Computed values

ωB97M-V//r2SCAN+rVV10 run on (100) surface of β-ZrF₄ with one ZrF₄ unit added, reaction Zr(OCH3)2* + 2 F* → ZrF2(OCH3)2(g) at the added Zr atom (originally bonded to 6 F), 1.54 nm² supercell (remark: not checked against measurements) finished: E_des of the etch product = 2.69 eV
HSE06-D3(BJ)//r2SCAN+rVV10 run on GaF3(01-12) at its fivefold site, reaction Ga(SCH3)3* → Ga vacancy + Ga(SCH3)3(g) at a top Ga atom (originally bonded to 5 F), 2.01 nm² cell (remark: not checked against measurements; a state may be metastable) finished: E_des of the etch product = 3.53 eV
RPBE//r2SCAN+rVV10 run on (101̄0) surface of LaCl₃, reaction LaI3* → La vacancy + LaI3(g) at a top La atom (originally bonded to 8 Cl), 1.96 nm² supercell (remark: not checked against measurements; a state may be metastable) finished: E_des of the etch product = 1.96 eV
HSE06-D3(BJ)//r2SCAN+rVV10 run on fluorinated monoclinic ZrO₂(1̄11) surface at a F coverage of 18.0 nm⁻², reaction ZrCl4* → Zr vacancy + ZrCl4(g) at a top Zr atom (originally bonded to 6 F; already out on the surface, 6.4 Å from its lattice site), for a reconstructed variant of the surface, lateral cell area 1.33 nm² (remark: not checked against measurements; a state may be metastable; the surface has many rebuilt forms, and lower ones may exist; the surface is metastable, as it has a lower form) finished: E_des of the etch product = 2.19 eV